Computed values

formula; case; functional; remark; shortest distance from the molecule's F to the surface's H [Å]; net Bader charge of the adsorbed molecule [e]
methylated amorphous SiO₂ as a model for SiOCH, with 2.8 Si–CH₃ nm⁻² and 1.4 OH nm⁻²; WF6 adsorbed, lateral cell area: 1.45 nm²; r2SCAN+rVV10; "one patch of a glass that a learned potential made; the slab may have a lower form"; 2.30; -0.04